1. bare Si(100), with buckled dimers (p(2×2)), Cl atom (in ClMoO2; bonded to Mo) of the adsorbed product of the step MoO2Cl2 → MoO2Cl* + Cl*, coverage 0.85 per nm²: PBEsol ΔSCF on r²SCAN+rVV10 geometries (remark: its lab check passed, but had no case like this; the product may have lower forms; less sure, as electrons probably drifted into a level that the hole pulls down) Cl 2p3/2 XPS binding energy referred to the vacuum level of the surface before adsorption and calibrated to a single measured peak 203.79 eV
2. non-crystalline HfO$_{2}$ carrying 6.7 OH per nm² of surface, Cl atom (bonded to Zr, and to Hf of the surface; Cl-Zr 2.66 Å, Cl-surface Hf 2.68 Å) of intact adsorbed ZrCl4, at a coverage of 0.84/nm²: HSE06 ΔSCF on r²SCAN+rVV10 geometries (remark: its lab check passed, but had no case like this; one small patch, and a learned potential made the glass; a bond of the surface opens) Cl 2p3/2 XPS binding energy referred to the vacuum level of the surface before adsorption and calibrated to a single measured peak 203.07 eV
3. non-crystalline SiO$_{2}$ carrying 4.1 OH per nm² of surface, Cl atom (in C3H7ClSi; bonded to Si; accepting an H bond from O) of the adsorbed product of the step O-H* + O-Si(nPr)Cl2* → (O)2Si(nPr)Cl* + HCl (earlier: Si(nPr)Cl3 binds at O-H and loses Cl as HCl), at a coverage of 0.69/nm²: HSE06 ΔSCF on r²SCAN+rVV10 geometries (remark: its lab check passed, but had no case like this; one small patch, and a learned potential made the glass; the surface is metastable, as it has a lower form; the product may have lower forms) Cl 2p3/2 XPS binding energy referred to the vacuum level of the surface before adsorption and calibrated to a single measured peak 206.01 eV
4. non-crystalline Al$_{2}$O$_{3}$ carrying 7.2 OH per nm² of surface, Cl atom (bonded to Al of the surface) of reacted HCl (split into Cl (on Al) and H (on O)), at a coverage of 0.90/nm²: HSE06 ΔSCF on r²SCAN+rVV10 geometries (remark: its lab check passed, but had no case like this; one small patch, and a learned potential made the glass; the surface is metastable, as it has a lower form; other products may be lower) Cl 2p3/2 XPS binding energy referred to the vacuum level of the surface before adsorption and calibrated to a single measured peak 204.10 eV
5. bare monoclinic ZrO2(-111), Cl atom (bonded to 2 Zr of the surface) of reacted Si2Cl6 (split into Cl4Si2 (on O and Zr) and 2 × Cl (on Zr)), coverage 0.75 per nm²: PBEsol ΔSCF on r²SCAN+rVV10 geometries (remark: its lab check passed, but had no case like this; other products may be lower) Cl 2p3/2 XPS binding energy referred to the vacuum level of the surface before adsorption and calibrated to a single measured peak 203.33 eV
6. bare AlN(10-10), Cl atom (in AlCl2; bonded to Al, and to Al of the surface) of reacted AlCl3 (split into AlCl2 (on Al and N) and Cl (on Al)), coverage 1.08 per nm²: r²SCAN ΔSCF on r²SCAN+rVV10 geometries (remark: its lab check passed, but had no case like this; other products may be lower) Cl 2p3/2 XPS binding energy referred to the vacuum level of the surface before adsorption and calibrated to a single measured peak 205.17 eV
7. bare (110)-oriented molybdenum surface, Cl atom (bonded to Ta) of intact adsorbed TaCl5, at a coverage of 0.89/nm²: PBEsol ΔSCF on r²SCAN+rVV10 geometries (remark: its lab check passed, but had no case like this; at best metastable, as a reacted form is lower; a charge-transfer final state, so the main line may lie higher) binding energy of the Cl 2p3/2 photoemission line (zero at the Fermi level, calibrated using one measured line) 197.56 eV
8. bare Ir(111), Cl atom (bonded to Si, and to Ir of the surface; Cl-Si 2.18 Å, Cl-surface Ir 2.49 Å) of intact adsorbed SiHCl3, coverage 0.98 per nm²: RPBE ΔSCF on r²SCAN+rVV10 geometries (remark: its lab check passed, but had no case like this; partly dissociated, with a bond stretched by over 18%; at best metastable, as a reacted form is lower) binding energy of the Cl 2p3/2 photoemission line (zero at the Fermi level, calibrated using one measured line) 198.97 eV
9. NH$_{2}$- and NH-covered beta-phase Si$_{3}$N$_{4}$(0001) (6.0 and 6.0 per nm², respectively), Cl atom (bonded to Al; one of 3 alike) of intact adsorbed AlCl3, at a coverage of 0.67/nm²: PBEsol ΔSCF on r²SCAN+rVV10 geometries (remark: its lab check passed, but had no case like this) Cl 2p3/2 XPS binding energy referred to the vacuum level of the surface before adsorption and calibrated to a single measured peak 203.20 eV
10. bare, unpassivated amorphous InGaZnO$_{4}$, Cl atom (bonded to 2 Zn of the surface) of reacted SiMe3Cl (split into C3H9Si (on O) and Cl (on Zn)), at a coverage of 0.86/nm²: r²SCAN ΔSCF on r²SCAN+rVV10 geometries (remark: its lab check passed, but had no case like this; one small patch, and a learned potential made the glass; other products may be lower) Cl 2p3/2 XPS binding energy referred to the vacuum level of the surface before adsorption and calibrated to a single measured peak 204.67 eV
11. O-precovered Ru(0001) (0.25 ML, hcp sites, 2×2), Cl atom (bonded to 3 Ru of the surface) of reacted SnCl4 (split into Cl3Sn (on O and Ru) and Cl (on Ru)), at a coverage of 0.99/nm²: PBEsol ΔSCF on r²SCAN+rVV10 geometries (remark: its lab check passed, but had no case like this; other products may be lower) binding energy of the Cl 2p3/2 photoemission line (zero at the Fermi level, calibrated using one measured line) 198.61 eV
12. bare NiSi(010), in the setting Pnma, whose b is the shortest axis, Cl atom (in Cl4Mo; bonded to Mo, and to 2 Ni of the surface) of reacted MoCl5 (split into Cl4Mo (on Ni and Si) and Cl (on Si)), coverage 0.89 per nm²: PBEsol ΔSCF on r²SCAN+rVV10 geometries (remark: its lab check passed, but had no case like this; the thin slab distorts; the surface is metastable, as it has a lower form; other products may be lower) binding energy of the Cl 2p3/2 photoemission line (zero at the Fermi level, calibrated using one measured line) 198.52 eV